Calculated properties

We ran HSE06 with spin-orbit coupling on Bi3Te2S in P-3m1 and found that its ΔE_g (smallest vertical gap minus band gap, HSE06 with SOC) is 0.00 eV and its decrease in the HSE06 bandgap on including SOC is 0.01 eV.